First-principles data

At the LDA+U level, Cd2MnS3 (P63mc) (remark: not the ground state) shows a calculated Eg of 0.83 eV.

According to DD-PBE0, 2H-molybdenum ditelluride (-1% (0001) biaxial strain) has a calculated Eg of 1.04 eV. Experimentally, unstrained MoTe2 (P63/mmc) has a band gap of 1.0 eV (indirect, bulk).

At the PBEsol level, Cd3Hg2MgTe6 (P3m1) (+3.6% strain along [1-100], no Poisson relaxation) shows a calculated Eg of 0.00 eV.

According to DD-RSH-CAM, BaCu2HfS4 (I222) (-2.4% uniaxial strain along [100]) has a calculated Eg of 3.10 eV.

At the revTPSS level, Se5Zr (Cmcm) shows a calculated Eg of 0.00 eV.

At the evGW0@r2SCAN level, PtS7Sn3Te (R3m) shows a calculated Eg of 1.19 eV.

At the HSE06 level, Cd2MgSb2 (P-3m1) shows a calculated Eg of 0.00 eV.

At the evGW0@PBEsol level, AsFO (Pna21) shows a calculated Eg of 6.72 eV.